Calculations on TaW4Mo3 (Cmmm) (+1% uniaxial strain along [010]) with r²SCAN yield a lattice parameter a of 3.176 Å, a lattice parameter b of 4.559 Å, a c-axis length of 17.86 Å, a density of 15.46 g/cm³, a ⟨d$_{NN}$⟩ of 2.728 Å and a shortest center-to-vertex distance in the Mo coordination polyhedron of 2.716 Å. Calculations on orthorhombic strontium zirconium oxide (Pnma, no. 62) (+2.25% equibiaxial strain in (001), other strain components zero) with HSE06@PBE yield a calculated VBM–CBM gap of 5.6 eV. Calculations on InGa2Al3P6 (Cm) (-1.6% uniaxial strain along [001]) with PBEsol+D3 yield a calculated minimum vertical band gap of 1.602 eV. With PET-OMat-S (machine-learned potential), we obtain for chromium antimonide (P6$_{3}$/mmc, no. 194) (using the TiSb cell parameters) a frequency of the lowest Γ-point optical mode (negative values denote imaginary frequencies) of 112.4 cm⁻¹. Calculations on calcium bromide chloride (P2/m, no. 10) (+2.4% equibiaxial strain in (001), other strain components zero) with rSCAN yield a calculated VBM–CBM gap of 5.3 eV. With HSE06@PBE, we obtain for a sheet of BiSbTe3 (+0.75% biaxial strain in its plane) an EA of 4.2 eV. Calculations on Ge$_{2}$Au$_{2}$Te$_{5}$ (P-3m1, no. 164) with rev-vdW-DF2 yield a cell volume per atom of 26 Å³/atom. With GGA-PBEsol, we obtain for MnZnTe$_{2}$ (P-4m2, no. 115) a cell volume per atom of 28 Å³/atom. Calculations on Ba$_{5}$V$_{5}$O$_{14}$ (P-3m1, no. 164) with PBE+U yield a cell volume per atom of 15 Å³/atom. With r²SCAN, we obtain for CuScSn2O6 (Amm2) a cell volume per atom of 13 Å³/atom. Calculations on Ti$_{2}$Co$_{3}$Al$_{3}$ (P-4m2, no. 115) ((001) biaxial strain, ε = -0.75%) with GGA-PBE yield a lattice parameter a of 3.666 Å, a c-axis length of 7.879 Å, a density of 5.543 g/cm³, a ⟨d$_{NN}$⟩ of 2.594 Å, a shortest center-to-vertex distance in the Ti coordination polyhedron of 2.592 Å and a largest Ti–ligand distance in the first coordination shell of 2.748 Å. Calculations on a sheet of GeSb2S2Te2 (+1.6% biaxial strain in its plane) with LDA yield a harmonic average of the effective mass of holes over crystal directions of 1.385 m_0, an E$_{strained}$ − E$_{unstrained}$ of 4.155 meV per atom and an average in-plane stress σ$_{2D}$ (+ tensile, − compressive) of 2.049 N/m.